formula	system	method	remark	result
pristine TiN (100) facet	reacted SiH2Cl2 (split into ClH2Si (on Ti) and Cl (on Ti)), coverage 0.86 per nm²	r²SCAN on r²SCAN+rVV10 geometries	other products may be lower	work function after adsorption 4.26 eV
a-Ta2O5 with an OH site density of 4.7 sites/nm²	reaction Hf(NMe2)4 → HfC8H24N4(H2)* (in which the surface's O-H bond parts, with what it took from the surface in brackets; Hf(NMe2)4 = tetrakis(dimethylamido)hafnium) at a full inhibitor layer of trimethoxy(propyl)silane (bound by Si(nPr)(OMe)3 + H* → SiC5H13O2* + CH4O; 1.6 per nm²), 1.27 nm² cell	r²SCAN+rVV10	not checked against measurements; one patch of a glass that a learned potential made; the slab has a lower form	energy of the adsorbed products relative to the separated reactants -1.04 eV
H2O over Pt(111) partly covered by a (2×2) O adlayer of one-quarter monolayer in fcc threefold hollows	coverage 0.94 per nm², intact	vdW-DF2	not checked against measurements	adsorbate binding energy E_b (more negative = stronger binding) -0.36 eV
a single Cu adatom on two layers of pseudomorphic Co on Cu(111)	-	DFT (PBEsol)	not checked against measurements; the added element's arrangement is assumed	hopping barrier along the easiest diffusion direction 0.089 eV